Q: What does DFT (PBEsol) give for the cesium silver fluoride CsAgF2 [P4/mmm, tetragonal]?
A: The calculated smallest direct gap is 1.700 eV.

Q: What does DFT (PBE) give for the zinc tin lead oxide ZnSn2PbO4 [I4mm, tetragonal]?
A: The calculated smallest direct gap is 1.689 eV.